Calculated properties

Task: estimate the r2SCAN+rVV10 result for the strontium magnesium bismuth oxide Sr2Mg2Bi2O [#139] (NSP calculation).
Answer: computed VBM–CBM gap 0.70 eV

Q: What does GW (G0W0 from HSE06) give for the potassium barium gallium selenide KBa2GaSe4 [#121] (start: HSE06)?
A: The computed VBM–CBM gap is 3.68 eV.

Q: What does r2SCAN meta-GGA give for RbPuO4 [P4/mmm]?
A: The computed VBM–CBM gap is 0.98 eV.

Q: What does r2SCAN meta-GGA give for the strontium scandium ruthenium oxide Sr2ScRuO6 [#12]?
A: The computed VBM–CBM gap is 0.78 eV.

Task: estimate the HSE06 hybrid DFT result for the radium strontium telluride RaSrTe4 [#97].
Answer: computed VBM–CBM gap 1.10 eV

Q: What does HSE06 hybrid DFT give for AgInSeS [#24]?
A: The computed VBM–CBM gap is 1.22 eV.

Task: estimate the HSE06 hybrid DFT result for the bismuth scandium gallium oxide Bi2ScGaO6 [#146].
Answer: computed VBM–CBM gap 4.12 eV

Q: What does r2SCAN+rVV10 give for Cs2PdI2Cl2 [#64]?
A: The computed VBM–CBM gap is 1.47 eV.

Q: What does r2SCAN+rVV10 give for PrI2Br [Cmcm] (remark: 4f levels left out)?
A: The computed VBM–CBM gap is 2.49 eV.

Task: estimate the r2SCAN meta-GGA result for Zr4RuRh [I422].
Answer: computed VBM–CBM gap 0.00 eV

Q: What does r2SCAN meta-GGA give for MgSiF6 [#148]?
A: The computed VBM–CBM gap is 8.97 eV.

Task: estimate the r2SCAN meta-GGA result for the sodium titanium selenide Na4TiSe4 [#114].
Answer: computed VBM–CBM gap 2.11 eV